Calculated properties

r2SCAN run on CaHf(SO4)3 [R3c] finished: shear modulus = 20.8 GPa, Young's modulus = 57.2 GPa, Poisson ratio = 0.37, density = 3.09 g/cm³, hydrostatic bulk modulus = 73.9 GPa, universal anisotropy index = 8.5
r2SCAN run on La2CuAl7 [P-4m2] finished: energy of formation = -0.42 eV per atom
r²SCAN+rVV10 shifted to the HSE06 gap run on RbLiNpS3 [Cmcm] finished: onset of direct absorption at 1 per μm = 2.82 eV, computed onset above band gap = 0.11 eV, onset of direct absorption at 10 per μm = 3.86 eV, direct absorption at 589 nm = 0.00 per μm, efficiency of an ideal solar cell 0.5 μm thick by direct absorption = 6.2 %
HSE06 run on Sc2HfSe4 [C2/m] finished: computed band gap = 0.00 eV
HSE06 run on CsUO3F [P21/m] finished: computed band gap = 4.00 eV
r2SCAN run on Ca2PdF6 [Cmce] finished: elastic constant (C44) = 38.2 GPa, elastic constant (C55) = 35.7 GPa, elastic constant (C66) = 36.1 GPa
r²SCAN+rVV10 run on LiAuIn2Te4 [I-42m] finished: hole mass (in the ab plane) = 0.49 m_e, hole mass (along c) = 0.58 m_e
r2SCAN run on Y6PdSe5 [C2/m] finished: plasma frequency = 1.84 eV, rms Fermi velocity = 3.32 ×10⁵ m/s, resistivity times mean free path = 51.3 ×10⁻¹⁶ Ω m², lowest plasma frequency = 1.64 eV, highest plasma frequency = 1.98 eV, resistivity times mean free path along best axis = 44.8 ×10⁻¹⁶ Ω m²
r²SCAN+U run on Cs2TlMoF6 [Fm-3m] finished: magnetisation = 0.17 T
r2SCAN run on Pt2Sb [Cmc21] finished: states at the Fermi level = 0.46 per eV per atom
r2SCAN run on Nb5GaSn2 [I4/mcm] finished: states at the Fermi level = 0.55 per eV per atom
r²SCAN shifted to the HSE06 gap run on Cu2MgSe2 [P21] finished: computed onset above band gap = 0.16 eV, onset of direct absorption at 10 per μm = 3.26 eV, direct absorption at 589 nm = 2.0 per μm, efficiency of an ideal solar cell 0.5 μm thick by direct absorption = 23.0 %